DFT results

Calculations on a sheet of Bi2S3 (on the lattice of Bi2Se3) with r²SCAN yield an E_vac − E_CBM of 4.58 eV.
With r²SCAN, we obtain for cubic TiSiO₄ (F-43m) (at 4 GPa) an electron effective mass of 3.49 mₑ.
With PBEsol+SOC, we obtain for tetragonal SbAlP₂ (P-4m2) (at the lattice parameters of GaAlP₂) an electronic density of states near the Fermi level (within about 0.2 eV) of 0.485 states/eV per atom and a Fermi velocity averaged over the Fermi surface of 5.943 10⁵ m/s.
With MACE-MPA-0 (machine-learned potential), we obtain for MgHg3O4 (Pm) a cell volume per atom of 16.8 Å3/atom.
Calculations on Y2Sc3AlN6 (P3m1) (+1% biaxial strain in the (0001) plane) with LDA yield a ΔE vs. the undeformed cell of 3.134 meV/atom and an average in-plane stress (tensile positive) of 4.494 GPa.
Calculations on hexagonal ZnCdK₂As₂ (P-6m2) with r²SCAN yield a formation energy of -0.54 eV per atom.
Calculations on wurtzite HgS (P6₃mc) (B4-type starting model) with LDA yield a shear modulus (VRH average) of 16.82 GPa, a Young's modulus (Voigt–Reuss–Hill average) of 47.26 GPa, an elastic constant C33 of 99.42 GPa, an elastic constant C44 of 14.20 GPa, an E − E(P63mc, form 1) of -5.59 meV/atom and a polycrystalline shear wave velocity of 1.453 km s⁻¹. In the lab, HgS (cinnabar, P3121) shows a transverse speed of sound of 1.27 km/s.
With MS2, we obtain for fluorite-type PtSn2 (Fm-3m) an electronic density of states near the Fermi level (within about 0.2 eV) of 0.329 states/eV per atom and a Fermi velocity averaged over the Fermi surface of 8.793 10⁵ m/s.